Compound	System	Theory	Remark	Result
gaseous Ge(CH2Ph)Cl3	name: (benzyl)trichlorogermane	binary-encounter-Bethe (BEB) theory on Hartree-Fock orbitals with an ωB97M-V threshold	not checked against measurements	rate coefficient for ionization by electron impact (Maxwell–Boltzmann distribution, k_BT_e = 2 eV) 6e-16 m³/s; rate coefficient for ionization by electron impact (Maxwell–Boltzmann distribution, k_BT_e = 3 eV) 4.9e-15 m³/s; rate coefficient for ionization by electron impact (Maxwell–Boltzmann distribution, k_BT_e = 5 eV) 3.3e-14 m³/s; rate coefficient for ionization by electron impact (Maxwell–Boltzmann distribution, k_BT_e = 10 eV) 1.7e-13 m³/s
F + Sn system (two neutral atoms in free space)	lowest-energy state found, with respect to the isolated atoms	scalar-relativistic PBE0	not checked against measurements	interaction energy at a separation of 0.2 Å 8312.0 eV; interaction energy at a separation of 0.25 Å 5117.4 eV; interaction energy at a separation of 0.3 Å 3359.3 eV; interaction energy at a separation of 0.35 Å 2334.4 eV; interaction energy at a separation of 0.4 Å 1682.8 eV; interaction energy at a separation of 0.45 Å 1226.1 eV
NiAl(110) (clean surface)	surface Al atom (bonded to 6 Ni and 3 Al, and to O of the adsorbate; 0.1 Å above the adsorbate-free surface's top heavy atom; one of 3 alike) beside reacted O3 (split into 3 × O (on Al and Ni)), at a coverage of 1.08/nm²	PBEsol ΔSCF on r2SCAN+rVV10 geometries	its lab check passed, but had no case like this; other products may be lower	Al 2p3/2 chemical shift referenced to the substrate's own Al 2p3/2 line 0.27 eV
rearranged form of bare β-Si3N4(0001), after replacing 2 N by 3 O at 2.0 places per nm²	lateral cell area of 1.50 nm²	r2SCAN+rVV10	a rebuilt layer, which a real surface needn't reach	Bader charge state (average net charge) of newly added O attached to 2 Si -1.67 e; d_O-Si (avg.), added O bound to 2 Si 1.648 Å
the gas-phase dissociative electron attachment e⁻ + SnCl2(NMe3) → SnCl(NMe3)⁻ (as loosely held pieces) + Cl	-	ωB97M-V//ωB97X-D3(BJ)	not checked against measurements	0 K thermochemical threshold energy 3.57 eV
multilayer WS2 with 4 layers in AbA–BcB–CbC–BaB registry	stacking sequence read from the bottom up, capital letters denote anions	optB86b-vdW	not checked against measurements	lattice parameter fixed to that of the isolated monolayer 3.168 Å; layer-layer binding energy per vdW interface 25.16 meV/Å²; electrostatic potential offset between vacuum plateaus (top minus bottom) -115.2 mV; out-of-plane 2D polarization (positive upward) -1.020 pC/m
α-cristobalite SiO2(101) terminated by 4.9 non-geminal single silanol groups per nm²	reaction O-Hf(NEtMe)3* + H2O2 → O-Hf(NEtMe)2(OOH)* + HNEtMe (co-reactant's ligand exchange; following O-H* + Hf(NEtMe)4 → O-Hf(NEtMe)3* + HNEtMe; the grafted Hf is bonded to one O and one OH of the surface), 1.63 nm² slab cell	r2SCAN+rVV10	-	change in activation energy on including ZPE, with the adsorbed state as the initial state -0.08 eV; zero-point energy correction to the transition-state energy relative to the separated reactants -0.05 eV; ΔZPE_ads before reaction 0.03 eV; ZPE correction to the reaction energy, separated reactants → separated products 0.08 eV
ZrO2:Ge (Pca2₁, Ge on 6.25% of cation sites)	one Zr30Ge2O64 quasi-random supercell as a single-domain (001) film, equibiaxial strain of -2%, Voigt axes set with 1 on the long axis and 3 on the polarization vector counted from the fluorite structure	r2SCAN meta-GGA	not checked against measurements	effective thin-film piezoelectric coefficient d33,f (substrate-clamped, along the surface normal) -2.75 pm/V